First-principles data

At the HSE06 level, Sr₂MnPt₃Si₄ (space group P-4m2) (remark: doubtful) shows an arithmetic mean of the Voigt and Reuss shear moduli of 47.30 GPa, a polycrystalline Young's modulus (Hill) of 124.1 GPa, an elastic tensor component C11 of 176.1 GPa, an elastic tensor component C12 of 54.64 GPa, an elastic tensor component C13 of 91.80 GPa and an elastic tensor component C33 of 164.4 GPa.
At the PBEsol level, Na₃TlI₄ (space group Cmmm) shows an arithmetic mean of the Voigt and Reuss shear moduli of 7.99 GPa, a polycrystalline Young's modulus (Hill) of 20.78 GPa and a νH of 0.299.
At the PBEsol level, Sr₂ZnO₃ (space group Immm) shows an arithmetic mean of the Voigt and Reuss shear moduli of 51.02 GPa, a polycrystalline Young's modulus (Hill) of 131.1 GPa, a νH of 0.285, an aggregate compressional wave velocity VP of 5.591 km/s, a vt (polycrystal) of 3.068 km/s and a Debye temperature derived from elastic moduli of 415.3 K.
At the MACE-MPA-0 (machine-learned potential) level, Li₂Mn₂TiSe₆ (space group P-31m) shows an arithmetic mean of the Voigt and Reuss shear moduli of 20.48 GPa, a polycrystalline Young's modulus (Hill) of 52.91 GPa, an elastic tensor component C11 of 78.08 GPa, an elastic tensor component C12 of 34.22 GPa, an elastic tensor component C13 of 24.71 GPa and an elastic tensor component C33 of 62.54 GPa.
According to PET-OMat-S (machine-learned potential), Sr₃Al₂As₄ (space group C2/m) has an arithmetic mean of the Voigt and Reuss shear moduli of 17.09 GPa, a polycrystalline Young's modulus (Hill) of 44.29 GPa, a maximum zone-centre vibrational frequency of the computational cell of 362.4 cm-1, a νH of 0.296, an aggregate compressional wave velocity VP of 3.767 km/s and a vt (polycrystal) of 2.029 km/s.
According to MACE-MPA-0 (machine-learned potential), ZrNb₃C₃ (space group R3m) (remark: doubtful: the cell is unstable against strain in DFT) has an arithmetic mean of the Voigt and Reuss shear moduli of 51.40 GPa, a polycrystalline Young's modulus (Hill) of 143.6 GPa, an elastic tensor component C11 of 407.5 GPa, an elastic tensor component C12 of 153.1 GPa, an elastic tensor component C13 of 150.2 GPa and an elastic tensor component C33 of 359.8 GPa.
At the PET-OMat-S (machine-learned potential) level, La₂Ni₂Ga (space group C2/c) shows an arithmetic mean of the Voigt and Reuss shear moduli of 20.08 GPa, a polycrystalline Young's modulus (Hill) of 54.92 GPa, a νH of 0.368, an aggregate compressional wave velocity VP of 3.591 km/s, a vt (polycrystal) of 1.643 km/s and a Debye temperature derived from elastic moduli of 200.6 K.
According to PET-OMAD-S (machine-learned potential), PtPd₄Ag₂Au₂ (space group Immm) has an arithmetic mean of the Voigt and Reuss shear moduli of 49.26 GPa, a polycrystalline Young's modulus (Hill) of 135.0 GPa, a maximum zone-centre vibrational frequency of the computational cell of 184.8 cm-1, an excess enthalpy over a mechanical mixture of I4/mmm PtPd₄Ag₄ and I4/mmm PtPd₄Au₄ of -7.295 meV per atom, a νH of 0.370 and an aggregate compressional wave velocity VP of 4.037 km/s.
According to PET-OMAD-S+D3(BJ) (machine-learned potential), Sb₂SeTe₂ (space group C2/m) has an arithmetic mean of the Voigt and Reuss shear moduli of 20.83 GPa, a polycrystalline Young's modulus (Hill) of 54.32 GPa and a νH of 0.304.
At the PET-OMat-S (machine-learned potential) level, SrCaAu₂Sn₂ (space group P-3m1) shows an arithmetic mean of the Voigt and Reuss shear moduli of 27.61 GPa, a polycrystalline Young's modulus (Hill) of 69.60 GPa, an elastic tensor component C11 of 114.7 GPa, an elastic tensor component C12 of 43.02 GPa, an elastic tensor component C13 of 23.13 GPa and an elastic tensor component C33 of 59.05 GPa.
At the PET-OMat-S (machine-learned potential) level, CdIn₄P₄Se (space group R3m) shows an arithmetic mean of the Voigt and Reuss shear moduli of 27.34 GPa, a polycrystalline Young's modulus (Hill) of 70.39 GPa, an elastic tensor component C11 of 97.72 GPa, an elastic tensor component C12 of 36.45 GPa, an elastic tensor component C13 of 30.61 GPa and an elastic tensor component C33 of 106.2 GPa.
According to PET-OMat-S (machine-learned potential), HfTiNb₂Ge₂ (space group I4mm) has an arithmetic mean of the Voigt and Reuss shear moduli of 61.68 GPa, a polycrystalline Young's modulus (Hill) of 161.8 GPa, an elastic tensor component C11 of 191.9 GPa, an elastic tensor component C12 of 142.4 GPa, an elastic tensor component C13 of 84.15 GPa and an elastic tensor component C33 of 288.7 GPa.